Crystal	Functional	Remark	Result
Fm-3m Au(100) on P4mm BaTiO3(100)	r²SCAN+rVV10 with HSE06 band edges	this method failed a lab check: a barrier's change between two metals on one substrate	φBn 0.156 eV; φBp 3.13 eV
CdTe(110) (F4̄3m) on a HgCdTe₂(100) (P4̄m2) [zincblende (110)] substrate, fit 2	r²SCAN+rVV10	-	W_sep 0.745 J m-2; minimum interfacial distance 2.82 Å; interface dipole potential 0.113 eV